Computed values

Crystal  Theory  Remark  Result
reaction MoO2(CH3)Br* + H* → MoO2Br* + CH4* on the Mo(111) surface  harmonic transition-state theory on r2SCAN+rVV10//rev-vdW-DF2  the same calculation in rev-vdW-DF2 missed its lab check on barriers  log10 of the forward rate constant in s⁻¹ (200 °C, per site at unit coverages) 2.5; log10 of the forward rate constant in s⁻¹ (300 °C, per site at unit coverages) 4.5; log10 of the forward rate constant in s⁻¹ (400 °C, per site at unit coverages) 5.9; log10 of the backward rate constant in s⁻¹ (300 °C, per site at unit coverages) 4.4
elementary step CH3CO* + * → CH3C* + O* on Ru(10-15)  harmonic transition-state theory on r2SCAN+rVV10//rev-vdW-DF2  the same calculation in rev-vdW-DF2 missed its lab check on barriers  log10 of the forward rate constant in s⁻¹ (200 °C) 7.3; log10 of the forward rate constant in s⁻¹ (300 °C) 8.2; log10 of the forward rate constant in s⁻¹ (400 °C) 8.9; log10 of the backward rate constant in s⁻¹ (300 °C, per site at unit coverages) -1.8